Calculated properties

Calculations on Mg1 Ni2 V1 (P4/mmm, tetragonal) with r²SCAN yield an atomic volume of 13.3 A^3/atom.
Calculations on Sr3Mg2Bi4 (C2/m) with r2SCAN+rVV10 yield a number of electrons in occupied 6s states per Bi atom of 1.9, a centroid of the occupied Bi 6s PDOS (E$_{F}$ = 0) of -10.51 eV, a number of electrons in occupied 6p states per Bi atom of 4.6 and a centroid of the occupied Bi 6p PDOS (E$_{F}$ = 0) of -1.89 eV.